Within r2SCAN, a nitrogen-for-oxygen substitution next to a carbon-for-oxygen substitution (NO–CO) in α-aluminum(III) oxide (charge +2, C1 symmetry, atom: the defect's N, with 1 C, 4 Al and 1 O as neighbours) is found to have an on-site force constant (stiffest axis, with all other atoms held) of 35.8 eV/Å², an on-site force constant (middle axis, with all other atoms held) of 27.9 eV/Å² and an on-site force constant (softest axis, with all other atoms held) of 17.3 eV/Å². Within r2SCAN, a vacancy of C next to interstitial H in 3C-SiC in F-43m (3C polytype, charge +1, Cs but nearly C2v symmetry, atom: the defect's H, with 2 Si as neighbours) is found to have an on-site force constant (stiffest axis, with all other atoms held) of 8.05 eV/Å², an on-site force constant (middle axis, with all other atoms held) of 3.31 eV/Å², an on-site force constant (softest axis, with all other atoms held) of 2.93 eV/Å² and a harmonic zero-point energy with H less that with D of 59 meV. Within r2SCAN, a native nitrogen interstitial (N_i) in c-boron nitride (charge 0, D2 but nearly D2d symmetry, atom: the defect's N, with 1 N and 2 B as neighbours) is found to have an on-site force constant (stiffest axis, with all other atoms held) of 87.7 eV/Å², an on-site force constant (middle axis, with all other atoms held) of 56.8 eV/Å² and an on-site force constant (softest axis, with all other atoms held) of 14.3 eV/Å². Be on Ga's site next to Te on As's site in zinc-blende GaAs in F-43m (charge 0, C3v symmetry, atom: the defect's Be, with 3 As and 1 Te as neighbours) was studied in r2SCAN, where its on-site force constant (stiffest axis, with all other atoms held) equals 7.73 eV/Å², its on-site force constant (middle axis, with all other atoms held) equals 7.72 eV/Å² and its on-site force constant (softest axis, with all other atoms held) equals 5.21 eV/Å².